DFT results

We ran HSE06 hybrid DFT on N on Se's site next to a vacancy of Se in 2H-WSe2 (space group P63/mmc) and found that its total spin moment for q = +1 is 0 Bohr magnetons and its total spin moment for q = 0 is 1 Bohr magnetons. We ran HSE06 hybrid DFT on La on Hf's site next to Y on Hf's site in monoclinic HfO2 (space group P21/c) and found that its total spin moment for q = -2 is 0 Bohr magnetons.